compound & space group & system & theory & remark & result \\
\hline
Am1 K1 Se4 & No. 125 & - & r²SCAN+rVV10 & - & K root mean square displacement (1D RMSD) at 298 K 0.141 angstrom; Am root mean square displacement (1D RMSD) at 298 K 0.097 angstrom; Se root mean square displacement (1D RMSD) at 298 K 0.107 angstrom \\
alpha-GeSe & - & at 300 K & r²SCAN+rVV10 & - & median mean free path Λ of thermal energy carriers 24 nm; median group speed of heat-conducting phonon modes 1.6 km/s; median phonon lifetime (heat-carrying modes) 13 ps \\
MnZr4(PO4)6 & R-3 & at 300 K & r²SCAN+U & - & lattice thermal conductivity (k$_{L}$) 1.6 W/(m·K); isotopically pure κ$_{ph}$ 1.6 W/(m·K); polycrystalline lattice thermal conductivity (100 nm grain size) 1.4 W/(m·K); lattice contribution to the thermal diffusivity 0.86 mm²/s; isochoric heat capacity Cv 1.91 MJ/(m³ K); heat-capacity-weighted mean anharmonic linewidth relative to frequency (%) 4.1 \\
Ag1 In2 P1 Se2 & No. 119 & - & r²SCAN + SOC & The undoped crystal's own electrons and holes change the coefficient by 10 μV/K or more up to 10¹⁹ per cm³ at 600 K and up to 10¹⁹ at 900 K, and the second set's often at heavier doping and lower temperature too. Those values, of which some even have their sign reversed, hang on the gap, and on giving electrons and holes the same relaxation time. r2SCAN usually makes a gap too narrow. HSE06 gives these bands a gap of 0.81 eV & thermoelectric power of the undoped crystal at 300 K -449 μV K⁻¹; thermoelectric power of the undoped crystal at 600 K -215 μV K⁻¹; thermoelectric power of the undoped crystal at 900 K -144 μV K⁻¹ \\